DFT results

crystal	symmetry	case	method	remark	result
In$_{3}$Al$_{2}$N$_{3}$P$_{2}$ (010) surface	Cm	5.4 Å film	HSEsol	-	theoretical bandgap 1.4 eV
IrRh$_{2}$NiAl$_{4}$ (10$\bar{1}$0) surface	R$\bar{3}$m	4.8 Å film	HISS	-	theoretical bandgap 0.0 eV
MgCoAs	Pnma	-	DFT-PBEsol	-	density of states within about 0.4 eV of the Fermi energy 0.601 states/eV per atom; isotropic shear modulus μ (Hill approximation) 51.72 GPa; Young's modulus (Voigt–Reuss–Hill average) 135.9 GPa; Voigt-Reuss-Hill Poisson ratio ν$_{VRH}$ 0.314; speed of sound (longitudinal, polycrystalline) 5.586 km/s; speed of sound (shear waves, polycrystal) 2.908 km/s
pyrite-type GeN$_{2}$ (001) surface	-	9.4 Å film	DFT-r2SCAN	-	γ$_{surf}$ 1.9 J/m2
ScPd$_{4}$As$_{2}$	P4$_{2}$/mnm	Pb replacing As (PbAs), 1 in 8	r2SCAN+SOC	-	substitution energy E$_{sub}$ 1.1 eV
Ga$_{2}$AlN$_{2}$P	P6$_{3}$mc	-	DFT (LDA)	-	density of states within about 0.4 eV of the Fermi energy 0.054 states/eV per atom
Sr$_{3}$In$_{4}$Ga$_{2}$	C2/m	-	DFT-PBEsol	-	incompressibility 39 GPa
TiCu4	Pnma	(100) surface, 8.9 Å film	DFT-HSE06	-	E$_{vac}$ − E$_{F}$ 4.2 eV
Ta4CdRh11	P4/mmm	middle pair	r2SCAN+SOC	doubtful: it includes the strain energy of another functional's geometry	E$_{int}$ of the pair (< 0 for attraction) 0.025 eV
CrRu$_{3}$	Imm2	-	DFT-HSE06	-	density of states within about 0.2 eV of the Fermi energy 0.792 states/eV per atom; average band velocity magnitude at E$_{F}$ 5.023 10⁵ m/s
Hf$_{3}$MnN	Cmcm	neutral vacancy on the Hf sublattice (VHf) (site 1 of 2), 30-atom cell	optPBE-vdW	-	density of states within about 0.4 eV of the Fermi energy 0.893 states/eV per atom; DOS spin polarization near E$_{F}$ -12.56 %; M$_{tot}$ per cell 5.314 μB; maximum local spin moment 1.786 μB
Co$_{3}$Ag$_{2}$Cu$_{3}$	Cm	neutral vacancy on the Cu sublattice (VCu) (next to 3 Ag, 5 Co and 4 Cu), 24-atom cell, from the pure elements	DFT-PBEsol	-	defect formation enthalpy ΔH$_{f}$ 1.3 eV
PtPd3Te8	P-3m1	In substituting for Pd (site 2 of 2), 1 in 9	DFT-PBEsol	-	density of states within about 0.4 eV of the Fermi energy 0.440 states/eV per atom
ordered Sc$_{0.2}$Al$_{0.8}$N	I$\bar{4}$m2	neutral native Al interstitial (Al$_{i}$), 50-atom cell	optPBE-vdW	-	M$_{tot}$ per cell 1.001 μB; maximum local spin moment 0.343 μB
LaPdBi$_{2}$	-	(101) thin film, about 8 Å thick (on the ordered crystal's own axes), with Sb for the outermost Bi	DFT-r2SCAN	-	E$_{vac}$ − E$_{F}$ 4.3 eV
ordered ZrTa$_{0.5}$Nb$_{1.5}$N	Imma	-	PET-OMat-S (machine-learned potential)	-	incompressibility 188 GPa